1. trigonal W₃Ta₂C₂N₃ in P3m1, +0.5% biaxial strain in the (0001) plane: PET-OMAD-S (machine-learned potential) strain energy 1.118 meV atom⁻¹, direction-averaged in-plane stress σip (positive for tension) 3.408 GPa
2. rhombohedral Ti₂ZnMnO₆ in R3, +2.25% shear strain between [1-100] and [11-20]: rigid-ion Morse (force field) strain energy 1.611 meV atom⁻¹, stress in shear 2.129 GPa
3. hexagonal GeSiO₄ in P6₃, -0.5% biaxial strain in the (0001) plane: MACE-MPA-0 (machine-learned potential) strain energy 0.197 meV atom⁻¹, direction-averaged in-plane stress σip (positive for tension) -0.373 GPa
4. tetragonal NbP in I4₁md, -0.75% biaxial strain in the (110) plane: DFT (PBEsol) strain energy 2.669 meV atom⁻¹, direction-averaged in-plane stress σip (positive for tension) -3.508 GPa
5. rhombohedral PtRh₅B₆ in R32, +0.5% biaxial strain in the (0001) plane: MACE-MPA-0 (machine-learned potential) strain energy 0.525 meV atom⁻¹, direction-averaged in-plane stress σip (positive for tension) 1.605 GPa
6. cubic NbTl₃Se₄ in I-43m, +2% biaxial strain in the (110) plane, other dimensions held: DFT (PBE) strain energy 2.863 meV atom⁻¹, direction-averaged in-plane stress σip (positive for tension) 0.742 GPa
7. monoclinic MoWO₆ in P2₁/m, +2% biaxial strain in the (001) plane: DFT (PBE) strain energy 8.071 meV atom⁻¹, direction-averaged in-plane stress σip (positive for tension) 4.597 GPa
8. trigonal Al₂Nb₃TiC₂ in P-3m1, +1% biaxial strain in the (0001) plane: PET-OMAD-S (machine-learned potential) strain energy 2.566 meV atom⁻¹, direction-averaged in-plane stress σip (positive for tension) 2.841 GPa
9. GeSi5 in P3m1, +1.5% biaxial strain in the (0001) plane: MS2 strain energy 6.531 meV atom⁻¹, direction-averaged in-plane stress σip (positive for tension) 3.316 GPa
10. Pt4GeSi3 in Pmc21, -2% uniaxial strain along [010]: DFT (PBE) strain energy 3.356 meV atom⁻¹, σ_uniaxial (tensile > 0) -3.208 GPa
11. Cu2H2OS in Pm, +1.6% biaxial strain in the (001) plane, other dimensions held: MACE-MPA-0 (machine-learned potential) strain energy 1.963 meV atom⁻¹, direction-averaged in-plane stress σip (positive for tension) 1.557 GPa
12. hexagonal Co₆ZrGe₆ in P6/mmm, +3% biaxial strain in the (0001) plane, other dimensions held: PET-MAD-S 1.6 (machine-learned potential) strain energy 24.61 meV atom⁻¹, direction-averaged in-plane stress σip (positive for tension) 9.516 GPa
13. rhombohedral Zr₂Hf₃C₅ in R-3m, +1.8% shear strain between [0001] and [1-100]: PET-OMat-S (machine-learned potential) strain energy 2.243 meV atom⁻¹, stress in shear 3.147 GPa
14. LaZnPO in P4/nmm, +1% biaxial strain in the (100) plane, other dimensions held: PET-OMAD-S (machine-learned potential) strain energy 1.328 meV atom⁻¹, direction-averaged in-plane stress σip (positive for tension) 1.189 GPa
15. orthorhombic Pb₂SSe in Pmm2, -0.5% uniaxial strain along [010]: PET-OMAD-S (machine-learned potential) (remark: doubtful) strain energy 0.279 meV atom⁻¹, σ_uniaxial (tensile > 0) -0.665 GPa
16. orthorhombic TiPbBa₂O₆ in Pmm2, -3.6% uniaxial strain along [100]: r2SCAN meta-GGA strain energy 13.75 meV atom⁻¹, σ_uniaxial (tensile > 0) -7.626 GPa
17. orthorhombic SnCu₃ in Pmmn, +1.6% biaxial strain in the (001) plane: MACE-MPA-0 (machine-learned potential) strain energy 2.985 meV atom⁻¹, direction-averaged in-plane stress σip (positive for tension) 2.033 GPa
18. antifluorite K₂O, +1.6% uniaxial strain along [111], other dimensions held: DFT (PBEsol) strain energy 0.523 meV atom⁻¹, σ_uniaxial (tensile > 0) 0.641 GPa
19. ZnTe, +1.5% biaxial strain in the (001) plane: MACE-MPA-0 (machine-learned potential) strain energy 2.237 meV atom⁻¹, direction-averaged in-plane stress σip (positive for tension) 0.790 GPa
20. rhombohedral In₅P₃As₂ in R3m, +1.5% uniaxial strain along [0001]: DFT (PBEsol) strain energy 1.778 meV atom⁻¹, σ_uniaxial (tensile > 0) 1.468 GPa
21. monoclinic W₅Ge₄Si₆ in Cm, +1% biaxial strain in the (001) plane: MACE-MPA-0 (machine-learned potential) strain energy 4.480 meV atom⁻¹, direction-averaged in-plane stress σip (positive for tension) 4.947 GPa
22. monoclinic IrPt₃Si₄ in Pm, +3% biaxial strain in the (001) plane, other dimensions held: MACE-MPA-0 (machine-learned potential) strain energy 32.95 meV atom⁻¹, direction-averaged in-plane stress σip (positive for tension) 10.61 GPa
23. As2Se3, sheet, +1.6% uniaxial strain along a shortest lattice vector: r2SCAN meta-GGA (remark: doubtful: it relaxed to a cell whose proportions differ from the given one's by over 8%) strain energy 0.228 meV atom⁻¹, uniaxial stress (tension positive) 0.082 N/m
24. ZrSiTe in P4/nmm, -2% uniaxial strain along [110]: r2SCAN+rVV10 (remark: doubtful: it relaxed to a cell whose proportions differ from the given one's by over 8%) strain energy 4.755 meV atom⁻¹, σ_uniaxial (tensile > 0) -3.541 GPa
25. trigonal CuAl₂ in P-3m1, -1% biaxial strain in the (0001) plane: EAM (force field) strain energy 2.451 meV atom⁻¹, direction-averaged in-plane stress σip (positive for tension) -2.938 GPa
26. trigonal Sn₆Cu₂Pd₃Co in P-3m1, -2% uniaxial strain along [0001]: r2SCAN meta-GGA strain energy 2.432 meV atom⁻¹, σ_uniaxial (tensile > 0) -2.466 GPa
27. LaRu4P12 in Im-3, -2.4% biaxial strain in the (111) plane, other dimensions held: PET-OMAD-S (machine-learned potential) strain energy 22.42 meV atom⁻¹, direction-averaged in-plane stress σip (positive for tension) -10.38 GPa
28. hexagonal Pb₃CuZr₅ in P6₃/mcm, +0.5% biaxial strain in the (0001) plane: EAM (force field) (remark: doubtful: it relaxed to a cell whose proportions differ from the given one's by over 8%) strain energy 0.284 meV atom⁻¹, direction-averaged in-plane stress σip (positive for tension) 0.337 GPa
29. CuPt-ordered GaInSb₂ in R3m, -2.4% biaxial strain in the (0001) plane: PBE+D3(BJ) strain energy 11.21 meV atom⁻¹, direction-averaged in-plane stress σip (positive for tension) -2.400 GPa
30. orthorhombic Au₂LiKS₂ in Amm2, +1.6% biaxial strain in the (001) plane: r2SCAN+D3(BJ)-ATM strain energy 1.420 meV atom⁻¹, direction-averaged in-plane stress σip (positive for tension) 0.568 GPa
31. monoclinic ZrHfO₄ in Pc, +1% biaxial strain in the (010) plane, other dimensions held: r2SCAN meta-GGA strain energy 2.952 meV atom⁻¹, direction-averaged in-plane stress σip (positive for tension) 4.072 GPa
32. hexagonal BN in P6₃/mmc, +1.2% biaxial strain in the (0001) plane: rVV10 strain energy 8.377 meV atom⁻¹, direction-averaged in-plane stress σip (positive for tension) 11.84 GPa